DFT results

TbCr2B6 [Immm, No. 71]; PBE; theoretical density: 6.58 g/cm^3; energy relative to competing phases: 5 meV atom⁻¹; total DOS at the Fermi energy: 0.46 per eV per atom
TiTa3B2N2 [Pmmn, No. 59]; r²SCAN; theoretical density: 12.44 g/cm^3; energy relative to competing phases: 87 meV atom⁻¹; cohesive energy E_c: 7.49 eV/atom; total DOS at the Fermi energy: 0.35 per eV per atom
Gd4Fe9Co5 [R-3m, No. 166]; PBE; theoretical density: 8.73 g/cm^3; energy relative to competing phases: 3 meV atom⁻¹; cohesive energy E_c: 4.77 eV/atom; total DOS at the Fermi energy: 0.93 per eV per atom
Mg2FeGa3S8 [Imm2]; r²SCAN; theoretical density: 3.55 g/cm^3; cohesive energy E_c: 3.80 eV/atom
orthorhombic lanthanum chromite; r²SCAN; theoretical density: 6.76 g/cm^3; energy relative to competing phases: -128 meV atom⁻¹; cohesive energy E_c: 6.37 eV/atom; vs lab value: density 6.7 g/cm³
Tb2TeO6 [P312, No. 149]; r²SCAN; theoretical density: 7.21 g/cm^3
Fe4CoNi3 [P4/mmm]; r²SCAN; theoretical density: 8.44 g/cm^3; energy relative to competing phases: 63 meV atom⁻¹; cohesive energy E_c: 4.74 eV/atom; total DOS at the Fermi energy: 0.81 per eV per atom
MnSe (manganese selenide) [P4/nmm, No. 129]; r²SCAN; theoretical density: 4.49 g/cm^3; cohesive energy E_c: 3.78 eV/atom; vs lab value: MnSe (Fm-3m): density 5.45 g/cm³; MnSe (α, Fm-3m): cohesive energy 697.5 kJ/mol, or 3.615 eV per atom (298 K, mass spectrometry)